Computed values

* LuRh₄B₄ (P4₂/nmc), structure optimized with r2SCAN: LAK + Boltzmann transport with a constant relaxation time (remark: the same calculation in r2SCAN missed its lab check on Hall coefficients for a constant mean free path) ordinary weak-field Hall coefficient at 295 K (negative if electron-like) (field along a) -0.604 ×10⁻¹⁰ m³/C, ordinary weak-field Hall coefficient at 295 K (negative if electron-like) (field along c) -2.40 ×10⁻¹⁰ m³/C, ordinary weak-field Hall coefficient at 295 K (negative if electron-like) (averaged over directions) -1.20 ×10⁻¹⁰ m³/C
* Rh2B (Pnma), r2SCAN structure, axes b < a < c: r²SCAN + Boltzmann transport with a constant mean free path (remark: this method missed its lab check; a component's sign depends on the scattering that is assumed; the bands' parts of the mean Hall coefficient nearly cancel, so unequal scattering could change even its sign) ordinary weak-field Hall coefficient at 295 K (negative if electron-like) (field along a) 0.371 ×10⁻¹⁰ m³/C, ordinary weak-field Hall coefficient at 295 K (negative if electron-like) (field along b) -2.50 ×10⁻¹⁰ m³/C, ordinary weak-field Hall coefficient at 295 K (negative if electron-like) (field along c) 0.990 ×10⁻¹⁰ m³/C, ordinary weak-field Hall coefficient at 295 K (negative if electron-like) (averaged over directions) -0.379 ×10⁻¹⁰ m³/C
* Li₂CdPb (F4̄3m), structure optimized with r2SCAN: PBEsol + Boltzmann transport with a constant relaxation time (remark: the same calculation in r2SCAN missed its lab check on Hall coefficients for a constant mean free path; the lattice has imaginary phonons at 295 K in one or more functionals) ordinary weak-field Hall coefficient at 295 K (negative if electron-like) -1.58 ×10⁻¹⁰ m³/C
* BaMgGe (P4/nmm), structure optimized with r2SCAN: r²SCAN + SOC + Boltzmann transport with a constant relaxation time (remark: the same calculation in r2SCAN missed its lab check on Hall coefficients for a constant mean free path; its Fermi surface is small, so slight doping could change this greatly; the mean Hall coefficient's sign depends on the scattering that is assumed; so anisotropic that a polycrystal's value can lie far from the mean) ordinary weak-field Hall coefficient at 295 K (negative if electron-like) (field along a) -40.9 ×10⁻¹⁰ m³/C, ordinary weak-field Hall coefficient at 295 K (negative if electron-like) (field along c) -25.5 ×10⁻¹⁰ m³/C, ordinary weak-field Hall coefficient at 295 K (negative if electron-like) (averaged over directions) -35.8 ×10⁻¹⁰ m³/C
* YPt₂Si (Pnma), r2SCAN-optimized geometry, lattice parameters a > b > c: LAK + Boltzmann transport with a constant relaxation time (remark: the same calculation in r2SCAN missed its lab check on Hall coefficients for a constant mean free path) ordinary weak-field Hall coefficient at 295 K (negative if electron-like) (field along a) -5.75 ×10⁻¹⁰ m³/C, ordinary weak-field Hall coefficient at 295 K (negative if electron-like) (field along b) -4.52 ×10⁻¹⁰ m³/C, ordinary weak-field Hall coefficient at 295 K (negative if electron-like) (field along c) -4.74 ×10⁻¹⁰ m³/C, ordinary weak-field Hall coefficient at 295 K (negative if electron-like) (averaged over directions) -5.00 ×10⁻¹⁰ m³/C
* Hf₂Al₃ (Fdd2), structure optimized with r2SCAN, axes chosen so that b > a > c: r²SCAN + Boltzmann transport with a constant mean free path (remark: this method missed its lab check) ordinary weak-field Hall coefficient at 295 K (negative if electron-like) (field along a) 4.47 ×10⁻¹⁰ m³/C, ordinary weak-field Hall coefficient at 295 K (negative if electron-like) (field along b) 2.96 ×10⁻¹⁰ m³/C, ordinary weak-field Hall coefficient at 295 K (negative if electron-like) (field along c) 5.83 ×10⁻¹⁰ m³/C, ordinary weak-field Hall coefficient at 295 K (negative if electron-like) (averaged over directions) 4.42 ×10⁻¹⁰ m³/C
* InMo₆S₈ Chevrel phase, structure optimized with r2SCAN: LAK + Boltzmann transport with a constant mean free path (remark: the same calculation in r2SCAN missed its lab check; the mean Hall coefficient's sign depends on the scattering that is assumed) ordinary weak-field Hall coefficient at 295 K (negative if electron-like) (field along a) 3.76 ×10⁻¹⁰ m³/C, ordinary weak-field Hall coefficient at 295 K (negative if electron-like) (field along c) 15.7 ×10⁻¹⁰ m³/C, ordinary weak-field Hall coefficient at 295 K (negative if electron-like) (averaged over directions) 7.75 ×10⁻¹⁰ m³/C
* Hf₂GaSb₃ (P4̄m2), structure optimized with r2SCAN: LAK + Boltzmann transport with a constant mean free path (remark: the same calculation in r2SCAN missed its lab check; the mean Hall coefficient's sign depends on the scattering that is assumed; so anisotropic that a polycrystal's value can lie far from the mean) ordinary weak-field Hall coefficient at 295 K (negative if electron-like) (field along a) 1.64 ×10⁻¹⁰ m³/C, ordinary weak-field Hall coefficient at 295 K (negative if electron-like) (field along c) 2.21 ×10⁻¹⁰ m³/C, ordinary weak-field Hall coefficient at 295 K (negative if electron-like) (averaged over directions) 1.83 ×10⁻¹⁰ m³/C
* B11 ZrAg: PBEsol + Boltzmann transport with electron-phonon scattering (remark: the same calculation in r2SCAN missed its lab check on Hall coefficients for a constant mean free path) ordinary weak-field Hall coefficient at 295 K (negative if electron-like) (field along a) 2.51 ×10⁻¹⁰ m³/C, ordinary weak-field Hall coefficient at 295 K (negative if electron-like) (field along c) 0.509 ×10⁻¹⁰ m³/C, ordinary weak-field Hall coefficient at 295 K (negative if electron-like) (averaged over directions) 1.84 ×10⁻¹⁰ m³/C, phonon-limited Hall mobility at 295 K (from the means over directions) 13 cm²/(V s)
* WAl₄ (Cm), structure optimized with r2SCAN, axes chosen so that b > a > c: r²SCAN + SOC + Boltzmann transport with a constant relaxation time (remark: the same calculation in r2SCAN missed its lab check on Hall coefficients for a constant mean free path; the mean Hall coefficient's sign depends on the scattering that is assumed; so anisotropic that a polycrystal's value can lie far from the mean) ordinary weak-field Hall coefficient at 295 K (negative if electron-like) (averaged over directions) -4.02 ×10⁻¹⁰ m³/C
* Mo₃Al₂C (P4₁32), structure optimized with r2SCAN: HSE06 + Boltzmann transport with a constant relaxation time (remark: the same calculation in r2SCAN missed its lab check on Hall coefficients for a constant mean free path) ordinary weak-field Hall coefficient at 295 K (negative if electron-like) 11.7 ×10⁻¹⁰ m³/C
* Zr₂Cd (I4/mmm), structure optimized with r2SCAN: HSE06 + Boltzmann transport with a constant mean free path (remark: the same calculation in r2SCAN missed its lab check; a component's sign depends on the scattering that is assumed) ordinary weak-field Hall coefficient at 295 K (negative if electron-like) (field along a) 6.88 ×10⁻¹⁰ m³/C, ordinary weak-field Hall coefficient at 295 K (negative if electron-like) (field along c) -3.11 ×10⁻¹⁰ m³/C, ordinary weak-field Hall coefficient at 295 K (negative if electron-like) (averaged over directions) 3.55 ×10⁻¹⁰ m³/C
* LaZn₂Al₂ (I4/mmm), structure optimized with r2SCAN: r²SCAN + Boltzmann transport with a constant relaxation time (remark: this method missed its lab check on Hall coefficients for a constant mean free path; a component's sign depends on the scattering that is assumed) ordinary weak-field Hall coefficient at 295 K (negative if electron-like) (field along a) 4.78 ×10⁻¹⁰ m³/C, ordinary weak-field Hall coefficient at 295 K (negative if electron-like) (field along c) -0.075 ×10⁻¹⁰ m³/C, ordinary weak-field Hall coefficient at 295 K (negative if electron-like) (averaged over directions) 3.16 ×10⁻¹⁰ m³/C
* D0c Pt₃Al, structure optimized with r2SCAN: r²SCAN + SOC + Boltzmann transport with a constant mean free path (remark: the same calculation in r2SCAN missed its lab check; the lattice has imaginary phonons at 295 K in one or more functionals; the mean Hall coefficient's sign depends on the scattering that is assumed) ordinary weak-field Hall coefficient at 295 K (negative if electron-like) (field along a) -1.02 ×10⁻¹⁰ m³/C, ordinary weak-field Hall coefficient at 295 K (negative if electron-like) (field along c) 0.997 ×10⁻¹⁰ m³/C, ordinary weak-field Hall coefficient at 295 K (negative if electron-like) (averaged over directions) -0.345 ×10⁻¹⁰ m³/C
* LaMgGa (P6̄2m), structure optimized with r2SCAN: r²SCAN + Boltzmann transport with a constant relaxation time (remark: this method missed its lab check on Hall coefficients for a constant mean free path; so anisotropic that a polycrystal's value can lie far from the mean) ordinary weak-field Hall coefficient at 295 K (negative if electron-like) (field along a) -111 ×10⁻¹⁰ m³/C, ordinary weak-field Hall coefficient at 295 K (negative if electron-like) (field along c) 167 ×10⁻¹⁰ m³/C, ordinary weak-field Hall coefficient at 295 K (negative if electron-like) (averaged over directions) -18.1 ×10⁻¹⁰ m³/C
* Nb₆Zn₇ (R3̄m), structure optimized with r2SCAN: HSE06 + Boltzmann transport with a constant mean free path (remark: the same calculation in r2SCAN missed its lab check) ordinary weak-field Hall coefficient at 295 K (negative if electron-like) (field along a) 5.37 ×10⁻¹⁰ m³/C, ordinary weak-field Hall coefficient at 295 K (negative if electron-like) (field along c) -27.4 ×10⁻¹⁰ m³/C, ordinary weak-field Hall coefficient at 295 K (negative if electron-like) (averaged over directions) -5.55 ×10⁻¹⁰ m³/C
* cubic Laves phase ZrNi₂, structure optimized with r2SCAN: LAK + Boltzmann transport with a constant relaxation time (remark: the same calculation in r2SCAN missed its lab check on Hall coefficients for a constant mean free path; the lattice has imaginary phonons at 295 K in one or more functionals; the mean Hall coefficient's sign depends on the scattering that is assumed) ordinary weak-field Hall coefficient at 295 K (negative if electron-like) 3.73 ×10⁻¹⁰ m³/C
* stage-1 LiC₆, structure optimized with r2SCAN: LAK + Boltzmann transport with a constant mean free path (remark: the same calculation in r2SCAN missed its lab check; so anisotropic that a polycrystal's value can lie far from the mean) ordinary weak-field Hall coefficient at 295 K (negative if electron-like) (field along a) -3.86 ×10⁻¹⁰ m³/C, ordinary weak-field Hall coefficient at 295 K (negative if electron-like) (field along c) -0.028 ×10⁻¹⁰ m³/C, ordinary weak-field Hall coefficient at 295 K (negative if electron-like) (averaged over directions) -2.58 ×10⁻¹⁰ m³/C
* CaNiIn₂ (Cmcm), structure optimized with r2SCAN, axes chosen so that b > c > a: r²SCAN + Boltzmann transport with a constant mean free path (remark: this method missed its lab check; a component's sign depends on the scattering that is assumed; the bands' parts of the mean Hall coefficient nearly cancel, so unequal scattering could change even its sign) ordinary weak-field Hall coefficient at 295 K (negative if electron-like) (field along a) -0.269 ×10⁻¹⁰ m³/C, ordinary weak-field Hall coefficient at 295 K (negative if electron-like) (field along b) 3.52 ×10⁻¹⁰ m³/C, ordinary weak-field Hall coefficient at 295 K (negative if electron-like) (field along c) -1.60 ×10⁻¹⁰ m³/C, ordinary weak-field Hall coefficient at 295 K (negative if electron-like) (averaged over directions) 0.552 ×10⁻¹⁰ m³/C
* strontium disilicide (P4₃32), structure optimized with r2SCAN: r²SCAN + Boltzmann transport with a constant relaxation time (remark: this method missed its lab check on Hall coefficients for a constant mean free path; its Fermi surface is small, so slight doping could change this greatly; it has a gap, or nearly one, in some functional, so may be no metal) ordinary weak-field Hall coefficient at 295 K (negative if electron-like) 542 ×10⁻¹⁰ m³/C
* NbVP (Pnma), r2SCAN structure, axes b < a < c: HSE06 + Boltzmann transport with a constant relaxation time (remark: the same calculation in r2SCAN missed its lab check on Hall coefficients for a constant mean free path) ordinary weak-field Hall coefficient at 295 K (negative if electron-like) (field along a) -2.98 ×10⁻¹⁰ m³/C, ordinary weak-field Hall coefficient at 295 K (negative if electron-like) (field along b) -2.89 ×10⁻¹⁰ m³/C, ordinary weak-field Hall coefficient at 295 K (negative if electron-like) (field along c) -2.09 ×10⁻¹⁰ m³/C, ordinary weak-field Hall coefficient at 295 K (negative if electron-like) (averaged over directions) -2.65 ×10⁻¹⁰ m³/C
* Sr₂Cu₆P₅ (I4/mmm), structure optimized with r2SCAN: r²SCAN + Boltzmann transport with a constant relaxation time (remark: this method missed its lab check on Hall coefficients for a constant mean free path) ordinary weak-field Hall coefficient at 295 K (negative if electron-like) (field along a) 9.61 ×10⁻¹⁰ m³/C, ordinary weak-field Hall coefficient at 295 K (negative if electron-like) (field along c) 1.93 ×10⁻¹⁰ m³/C, ordinary weak-field Hall coefficient at 295 K (negative if electron-like) (averaged over directions) 7.05 ×10⁻¹⁰ m³/C
* LuCu₂Si₂ (I4/mmm), structure optimized with r2SCAN: LAK + Boltzmann transport with a constant mean free path (remark: the same calculation in r2SCAN missed its lab check) ordinary weak-field Hall coefficient at 295 K (negative if electron-like) (field along a) 2.37 ×10⁻¹⁰ m³/C, ordinary weak-field Hall coefficient at 295 K (negative if electron-like) (field along c) 0.893 ×10⁻¹⁰ m³/C, ordinary weak-field Hall coefficient at 295 K (negative if electron-like) (averaged over directions) 1.88 ×10⁻¹⁰ m³/C
* ScRh₆P₄ (P6̄), structure optimized with r2SCAN: r²SCAN + SOC + Boltzmann transport with a constant relaxation time (remark: the same calculation in r2SCAN missed its lab check on Hall coefficients for a constant mean free path; so anisotropic that a polycrystal's value can lie far from the mean) ordinary weak-field Hall coefficient at 295 K (negative if electron-like) (field along a) -9.15 ×10⁻¹⁰ m³/C, ordinary weak-field Hall coefficient at 295 K (negative if electron-like) (field along c) -5.21 ×10⁻¹⁰ m³/C, ordinary weak-field Hall coefficient at 295 K (negative if electron-like) (averaged over directions) -7.84 ×10⁻¹⁰ m³/C
* Ba5Ga5Sn (P-6m2), r2SCAN structure: LAK + Boltzmann transport with a constant mean free path (remark: the same calculation in r2SCAN missed its lab check; may not be converged) ordinary weak-field Hall coefficient at 295 K (negative if electron-like) (field along a) 15.4 ×10⁻¹⁰ m³/C, ordinary weak-field Hall coefficient at 295 K (negative if electron-like) (field along c) -4.09 ×10⁻¹⁰ m³/C, ordinary weak-field Hall coefficient at 295 K (negative if electron-like) (averaged over directions) 8.87 ×10⁻¹⁰ m³/C
* LaCu₄P₃ (P4/nmm), structure optimized with r2SCAN: PBEsol + Boltzmann transport with a constant relaxation time (remark: the same calculation in r2SCAN missed its lab check on Hall coefficients for a constant mean free path; a component's sign depends on the scattering that is assumed) ordinary weak-field Hall coefficient at 295 K (negative if electron-like) (field along a) 8.64 ×10⁻¹⁰ m³/C, ordinary weak-field Hall coefficient at 295 K (negative if electron-like) (field along c) -2.25 ×10⁻¹⁰ m³/C, ordinary weak-field Hall coefficient at 295 K (negative if electron-like) (averaged over directions) 5.01 ×10⁻¹⁰ m³/C
* CuAu-type NbIr, structure optimized with r2SCAN: HSE06 + Boltzmann transport with a constant relaxation time (remark: the same calculation in r2SCAN missed its lab check on Hall coefficients for a constant mean free path; the lattice has imaginary phonons at 295 K in one or more functionals) ordinary weak-field Hall coefficient at 295 K (negative if electron-like) (field along a) 1.44 ×10⁻¹⁰ m³/C, ordinary weak-field Hall coefficient at 295 K (negative if electron-like) (field along c) 0.937 ×10⁻¹⁰ m³/C, ordinary weak-field Hall coefficient at 295 K (negative if electron-like) (averaged over directions) 1.27 ×10⁻¹⁰ m³/C
* La₂Zn₅Sn (Cmcm), structure optimized with r2SCAN, axes chosen so that b > c > a: HSE06 + Boltzmann transport with a constant relaxation time (remark: the same calculation in r2SCAN missed its lab check on Hall coefficients for a constant mean free path; the mean Hall coefficient's sign depends on the scattering that is assumed; so anisotropic that a polycrystal's value can lie far from the mean) ordinary weak-field Hall coefficient at 295 K (negative if electron-like) (field along a) -5.29 ×10⁻¹⁰ m³/C, ordinary weak-field Hall coefficient at 295 K (negative if electron-like) (field along b) 2.27 ×10⁻¹⁰ m³/C, ordinary weak-field Hall coefficient at 295 K (negative if electron-like) (field along c) 8.62 ×10⁻¹⁰ m³/C, ordinary weak-field Hall coefficient at 295 K (negative if electron-like) (averaged over directions) 1.87 ×10⁻¹⁰ m³/C
* YB4 (P4/mbm), r2SCAN structure: r²SCAN + Boltzmann transport with a constant mean free path (remark: this method missed its lab check; the bands' parts of the mean Hall coefficient nearly cancel, so unequal scattering could change even its sign; so anisotropic that a polycrystal's value can lie far from the mean) ordinary weak-field Hall coefficient at 295 K (negative if electron-like) (field along a) -1.05 ×10⁻¹⁰ m³/C, ordinary weak-field Hall coefficient at 295 K (negative if electron-like) (field along c) -16.5 ×10⁻¹⁰ m³/C, ordinary weak-field Hall coefficient at 295 K (negative if electron-like) (averaged over directions) -6.19 ×10⁻¹⁰ m³/C
* PtPb₃Bi (P4₂/mnm), structure optimized with r2SCAN: HSE06 + Boltzmann transport with a constant relaxation time (remark: the same calculation in r2SCAN missed its lab check on Hall coefficients for a constant mean free path; without dispersion, so weakly bound layers or chains may lie too far apart; the mean Hall coefficient's sign depends on the scattering that is assumed) ordinary weak-field Hall coefficient at 295 K (negative if electron-like) (field along a) -1.28 ×10⁻¹⁰ m³/C, ordinary weak-field Hall coefficient at 295 K (negative if electron-like) (field along c) -3.44 ×10⁻¹⁰ m³/C, ordinary weak-field Hall coefficient at 295 K (negative if electron-like) (averaged over directions) -2.00 ×10⁻¹⁰ m³/C
* BaIr₂P₂ (I4/mmm), structure optimized with r2SCAN: HSE06 + Boltzmann transport with a constant mean free path (remark: the same calculation in r2SCAN missed its lab check; a component's sign depends on the scattering that is assumed) ordinary weak-field Hall coefficient at 295 K (negative if electron-like) (field along a) -0.179 ×10⁻¹⁰ m³/C, ordinary weak-field Hall coefficient at 295 K (negative if electron-like) (field along c) 0.091 ×10⁻¹⁰ m³/C, ordinary weak-field Hall coefficient at 295 K (negative if electron-like) (averaged over directions) -0.089 ×10⁻¹⁰ m³/C
* Li₄Ba₃Bi₄ (Immm), r2SCAN-optimized geometry with lattice parameters a < b < c: r²SCAN + SOC + Boltzmann transport with a constant mean free path (remark: the same calculation in r2SCAN missed its lab check; without dispersion, so weakly bound layers or chains may lie too far apart; so anisotropic that a polycrystal's value can lie far from the mean) ordinary weak-field Hall coefficient at 295 K (negative if electron-like) (field along a) 15.3 ×10⁻¹⁰ m³/C, ordinary weak-field Hall coefficient at 295 K (negative if electron-like) (field along b) 106 ×10⁻¹⁰ m³/C, ordinary weak-field Hall coefficient at 295 K (negative if electron-like) (field along c) -14.6 ×10⁻¹⁰ m³/C, ordinary weak-field Hall coefficient at 295 K (negative if electron-like) (averaged over directions) 35.6 ×10⁻¹⁰ m³/C